With r2SCAN+rVV10, we obtain for tetragonal BiCa2Cs2Sb (P4mm, no. 99) a distance to the next valence band of 0.00 eV.
Calculations on orthorhombic H8O8P2 (Pccn, no. 56) with r2SCAN+rVV10 yield a distance to the next valence band of 0.00 eV.
With r²SCAN, we obtain for orthorhombic HgNa2GeO4 (Pmn2_1, no. 31) a distance to the next valence band of 0.00 eV.
With r2SCAN+rVV10, we obtain for monoclinic CsAsSe3 (P2_1, no. 4) a distance to the next valence band of 0.11 eV.
With r2SCAN+rVV10, we obtain for rhombohedral Sb2TeI (R-3m, no. 166) a distance to the next valence band of 0.58 eV.
With r2SCAN+rVV10, we obtain for trigonal SnAs4Se7 (P-3m1, no. 164) a distance to the next valence band of 0.23 eV.
With r2SCAN+rVV10, we obtain for PdH2I4 (P-1) a distance to the next valence band of 0.21 eV.
Calculations on cubic ScCoTe (F-43m, no. 216) with r²SCAN yield a distance to the next valence band of 0.00 eV.
Calculations on orthorhombic Sc2SeS2 (Immm, no. 71) with r²SCAN yield a distance to the next valence band of 0.07 eV.
With r²SCAN, we obtain for orthorhombic Pb2RbCsF6 (Amm2, no. 38) a distance to the next valence band of 1.06 eV.
With r2SCAN+rVV10, we obtain for C24H32N10O10Zn (P-1) a distance to the next valence band of 0.03 eV.
Calculations on monoclinic HfAg2BaF8 (P2/m, no. 10) with r²SCAN yield a distance to the next valence band of 0.29 eV.
With r2SCAN+rVV10, we obtain for monoclinic Tl3NaCs2Cl6 (C2/m, no. 12) a distance to the next valence band of 0.00 eV.
Calculations on orthorhombic TiLi2Cs2Se4 (C222, no. 21) with r2SCAN+rVV10 yield a distance to the next valence band of 0.61 eV.
With r2SCAN+rVV10, we obtain for triclinic C6H6BiCl4N3 (P-1, no. 2) a distance to the next valence band of 0.05 eV.
Calculations on monoclinic In3LaS6 (P2_1/m, no. 11) with r²SCAN yield a distance to the next valence band of 0.32 eV.
Calculations on trigonal ZrCdCl6 (P-31m, no. 162) with r2SCAN+rVV10 yield a distance to the next valence band of 0.00 eV.
With r²SCAN, we obtain for PmOCl (P4/nmm) a distance to the next valence band of 0.00 eV.
With r2SCAN+rVV10, we obtain for tetragonal ordered SrSe0.5S0.5 (P4/mmm, no. 123) a distance to the next valence band of 0.00 eV.
With r²SCAN, we obtain for monoclinic K4GeO4 (P2_1/c, no. 14) a distance to the next valence band of 0.00 eV.
Calculations on orthorhombic CuLi2N (Pnma, no. 62) with r²SCAN yield a distance to the next valence band of 0.00 eV.
With r²SCAN, we obtain for monoclinic Ta3LuO9 (P2_1/m, no. 11) a distance to the next valence band of 0.00 eV.
Calculations on orthorhombic TaTiLaO6 (Pna2_1, no. 33) with r²SCAN yield a distance to the next valence band of 0.00 eV.
With r2SCAN+rVV10, we obtain for orthorhombic HfCsCl5 (Immm, no. 71) a distance to the next valence band of 0.09 eV.
With r²SCAN, we obtain for LiAgP2S6 (C2/c) a distance to the next valence band of 0.22 eV.
Calculations on orthorhombic ordered BaTe0.2Se0.8 (Immm, no. 71) with r2SCAN+rVV10 yield a distance to the next valence band of 0.00 eV.
Calculations on monoclinic CdLiCsF4 (P2_1/m, no. 11) with r²SCAN yield a distance to the next valence band of 0.00 eV.
Calculations on triclinic C28H26N4O6 (P-1, no. 2) with r2SCAN+rVV10 yield a distance to the next valence band of 0.02 eV.
With r²SCAN, we obtain for monoclinic LiAsO3 (C2/c, no. 15) a distance to the next valence band of 0.01 eV.
Calculations on tetragonal PdY2BaO5 (P4/mbm, no. 127) with r²SCAN yield a distance to the next valence band of 0.00 eV.
With r²SCAN, we obtain for LiLa2AgO2Se2 (P-4m2) a distance to the next valence band of 0.00 eV.
With r²SCAN, we obtain for monoclinic In2S3 (C2/m, no. 12) a distance to the next valence band of 0.00 eV.